Calculated properties

titanium tantalum molybdenum oxide (TiTaMoO6) in P-31m | r²SCAN+U | heat of formation -2.82 eV atom⁻¹